[hybrid DFT (HSE06)] WCo2Ni, (100) slab, approximately 9 Å in thickness, {110}-oriented in the parent tetragonal frame, iron in place of the outermost cobalt: electronic density of states near the Fermi level (within about 0.2 eV) = 0.297 states/eV per atom, spin polarization ratio near the Fermi energy = -22.03 %, largest local spin magnetic moment μ_spin = 3.091 μ_B
[r²SCAN+rVV10] Ba3SrTa2O9 (space group P-3m1, trigonal), carbon-for-oxygen substitution (6-fold site), 11.1% C doping (remark: doubtful: differences from other cells or methods may come from unequal k-meshes, smearings or other settings): largest local spin magnetic moment μ_spin = 0.760 μ_B